Calculated properties

## GaSe [I4/mmm]
M06-SX results
remark: doubtful
calculated direct band gap: 1.941 eV
observed: GaSe (mixed γ-ε): smallest direct gap = 2.13 eV (single crystal, 1.5 K, at zone centre, mixed γ-ε stacking, exciton series fit)

## Zr5SSe9 [P3m1], at 4.5 GPa
HISS results
calculated direct band gap: 1.646 eV

## Cu2HfS2Se [C2/m]
r²SCANh results
calculated direct band gap: 1.699 eV

## TiSHCl [R3m], +0.8% biaxial strain in the (0001) plane
r²SCAN+D3(BJ) results
calculated direct band gap: 1.546 eV